hydroxylated α-cristobalite SiO<sub>2</sub>(101) (single silanols, 4.9 OH/nm²), N atom (in C6H18N3Zr; bonded to 2 C and Zr; one of 2 alike) of the adsorbed product of the step O-Zr(NEtMe)3* + NH3 → O-Zr(NH2)(NEtMe)2* + HNEtMe (earlier: Zr(NEtMe)4 binds at O-H and loses NEtMe as HNEtMe), areal coverage of 0.61 per square nanometer
functional: HSE06 ΔSCF on r2SCAN+rVV10 geometries
remark: its lab check passed, but had no case like this; the product may have lower forms
E<sub>B</sub>(N 1s) (adsorbate-free surface E<sub>vac</sub> = 0, calibrated to one experimental line): 402.88 eV

Ru(0001), with a quarter layer of O in hcp hollows (2×2), N atom (bonded to 2 H and C, and to Ru of the surface) of intact adsorbed (3-aminopropyl)triethoxysilane, coverage 0.57 per nm²
functional: PBEsol ΔSCF on r2SCAN+rVV10 geometries
remark: its lab check passed, but had no case like this
BE(N 1s) relative to the Fermi edge with single-line experimental calibration: 399.70 eV

OH-terminated m-HfO<sub>2</sub>(-111) (terminal OH: 2.3 nm⁻², bridging OH: 2.3 nm⁻²), N atom (in C6H17HfN3; bonded to 2 C and Hf) of the adsorbed product of the step O-Hf(NMe2)3* + O → O-Hf(NMe2)2(NMeCH2)* + OH (earlier: Hf(NMe2)4 binds at O-H and loses NMe2 as HNMe2), areal coverage of 0.76 per square nanometer
functional: HSE06 ΔSCF on r2SCAN+rVV10 geometries
remark: its lab check passed, but had no case like this; the product may have lower forms
E<sub>B</sub>(N 1s) (adsorbate-free surface E<sub>vac</sub> = 0, calibrated to one experimental line): 402.74 eV

TiN(111), with a full layer of NH in the places of the next N, surface N atom (bonded to H and 3 Ti, and to Zn of the adsorbate; 0.1 Å above the adsorbate-free surface's top heavy atom; one of 2 alike) beside the adsorbed product of the step N-H* + ZnEt2 → N-ZnEt* + C2H6, coverage 1.08 per nm²
functional: r2SCAN ΔSCF on r2SCAN+rVV10 geometries
remark: its lab check passed, but had no case like this; an idealized termination; the product may have lower forms
BE(N 1s) relative to the Fermi edge with single-line experimental calibration: 396.88 eV
ΔBE(N 1s) vs. the substrate peak: -0.34 eV
initial-state part of BE(N 1s) − BE(substrate N 1s): -0.82 eV
final-state contribution to the N 1s core-level shift relative to the substrate peak: 0.48 eV

clean GaAs(110) slab, N atom (bonded to 2 H and N, and to Ga of the surface) of intact adsorbed N2H4, areal coverage of 0.74 per square nanometer
functional: r2SCAN ΔSCF on r2SCAN+rVV10 geometries
remark: its lab check passed, but had no case like this
E<sub>B</sub>(N 1s) (adsorbate-free surface E<sub>vac</sub> = 0, calibrated to one experimental line): 405.79 eV

clean β-Si<sub>3</sub>N<sub>4</sub>(10-10) slab, surface N atom (bonded to 4 Si; 1.9 Å below the adsorbate-free surface's top heavy atom; one of 2 alike) beside reacted InMe3 (split into CH3In (on N) and 2 × CH3 (on Si)), areal coverage of 0.76 per square nanometer
functional: HSE06 ΔSCF on r2SCAN+rVV10 geometries
remark: its lab check passed, but had no case like this; other products may be lower
E<sub>B</sub>(N 1s) (adsorbate-free surface E<sub>vac</sub> = 0, calibrated to one experimental line): 404.00 eV
ΔBE(N 1s) vs. the substrate peak: 0.42 eV

clean Si(100)-p(2×2) surface with asymmetric dimers, N atom (bonded to 2 C and Ta, and to Si of the surface; one of 2 alike) of intact adsorbed Ta(NtBu)(NEt2)3, areal coverage of 0.42 per square nanometer
functional: PBEsol ΔSCF on r2SCAN+rVV10 geometries
remark: its lab check passed, but had no case like this; at best metastable, as a reacted form is lower
E<sub>B</sub>(N 1s) (adsorbate-free surface E<sub>vac</sub> = 0, calibrated to one experimental line): 404.18 eV

Ge(100)-(2×1) with every dimer capped by one OH and one H, the OH groups aligned on one side of the row, N atom (in N2, which has no bond to the surface; bonded to N; accepting an H bond from O; one of 2 alike) of reacted N2O (split into N2 (with no bond to the surface) and O (on Ge)), areal coverage of 0.78 per square nanometer
functional: HSE06 ΔSCF on r2SCAN+rVV10 geometries
remark: other products may be lower; less sure, as electrons probably drifted into a level that the hole pulls down; a charge-transfer final state, so the main line may lie higher
E<sub>B</sub>(N 1s) (adsorbate-free surface E<sub>vac</sub> = 0, calibrated to one experimental line): 406.59 eV